Computed values

PBE0-D3(BJ) on r²SCAN+rVV10 geometries run on amorphous SiCN:H with a hydrogen content of 39 at.% (simulation cell Si36N22C28H54), reaction Si-H + H2S → Si-SH + H2 of one molecule with one Si-H bond, at one 1.5 Å bond picked for a low product, with the attacked Si bonded to 1 H, 1 N and 2 C, and the leaving H to 1 Si (remark: the same calculation in r2SCAN+rVV10 missed its lab check on reaction energies; the glass is a bond-switching model) finished: reaction energy (relative to the gas-phase molecule and pristine glass, by-product in the gas phase, negative if exothermic) = -0.86 eV
rev-vdW-DF2 run on HCHO(ads) → CH2(ads) + O(ads) on Al3Sc(111) with mixed Al/Sc termination (remark: not checked against measurements) finished: energy change of the surface reaction, each species adsorbed on its own = -1.94 eV
r2SCAN meta-GGA run on Ge (space group Fd-3m), uniaxial strain ⊥ (110), zero transverse strain finished: stiffness of the softest long-wavelength acoustic mode at a tensile strain of 21% = 11.3 GPa
a collision-limit estimate on r²SCAN-D4//PBE0-D3(BJ) run on the gas-phase reaction [GaH2(vinyl)]2 → 2 GaH2(vinyl) (remark: not checked against measurements) finished: log10 of the upper limit to the high-pressure-limit rate constant (s⁻¹) at 200 °C = 8.0, log10 of the upper limit to the high-pressure-limit rate constant (s⁻¹) at 300 °C = 10.0, log10 of the upper limit to the high-pressure-limit rate constant (s⁻¹) at 400 °C = 11.4
rev-vdW-DF2 run on SiCl3OC(CH3)(CHC(CH3)(O)) adsorbed on Si-terminated MnP-type RhSi(011) (axes b < a < c) (remark: this method missed its lab check on binding energies; a lower, chelated state may have been missed) finished: G_ads (harmonic), 10 Pa, 200 °C = -0.60 eV, G_ads (harmonic), 10 Pa, 300 °C = -0.29 eV, G_ads (harmonic), 10 Pa, 400 °C = 0.02 eV
RPBE//rev-vdW-DF2 run on Ni(acac)2 adsorbed on Ni/Si-terminated NiSi(111) precovered with 2.6 H per nm², 1.54 nm² cell, acac: acetylacetonate (remark: the same calculation in rev-vdW-DF2 missed its lab check on clean surfaces) finished: energy of adsorption (negative = exothermic) = 0.43 eV
harmonic transition-state theory on RPBE//rev-vdW-DF2 run on AlH2(N(CH3)2)(ads) → AlH2(ads) + N(CH3)2(ads) on IrAl(110) (Al/Ir-terminated) finished: log₁₀ of the surface reaction probability per collision from the gas phase at 300 °C = 0.0
transition-state theory on rev-vdW-DF2//r²SCAN+rVV10 run on bare ruthenium(0001), reaction Hf(NMe2)4 → C8H23HfN4* + H* (by C-H scission; Hf(NMe2)4 = tetrakis(dimethylamido)hafnium) at a full inhibitor layer of diethyl sulfide (bound by Et2S → C2H5S* + C2H5*; 2.5 per nm²), in-plane cell area 1.57 nm², pressure of the gas 10 Pa (remark: not checked against measurements; the inhibitors move aside, over an unknown barrier; with estimated vibrations) finished: Arrhenius activation energy of the surface reaction starting from the adsorbed state at 250 °C = 1.06 eV, decadic logarithm of the rate coefficient in s⁻¹ for reaction out of the adsorbed state at 250 °C = -1.6, log10 of the backward rate constant (s⁻¹) at 250 °C = 7.3, log10 of the reactive uptake coefficient at 250 °C = -14.7